Simulation summary

Crystal	Case	Method	Remark	Energy above the wurtzite phase [meV per formula unit]
zinc blende AlN with B on 25% of the cation sites	stress-free, one quasi-random Al36B12N48 cell	HSE06 on r2SCAN+rVV10 geometries	not checked against measurements	48.5
rock salt-type GaN:Ca,Hf (12.5% Ca, 12.5% Hf, relative to all cations)	σ = 0, single SQS configuration, Ga₃₆Ca₆Hf₆N₄₈	r2SCAN+rVV10	this method missed its lab check	463.8
Ca-Ta codoped zincblende GaN with 33.3% and 16.7% of the cations replaced, respectively	σ = 0, single SQS configuration, Ga₂₄Ca₁₆Ta₈N₄₈	LDA	not checked against measurements	57.7
B1-phase AlN with In occupying 16.7% of cation sites	σ = 0, single SQS configuration, Al₄₀In₈N₄₈	PBEsol	the same calculation in r2SCAN+rVV10 missed its lab check	346.7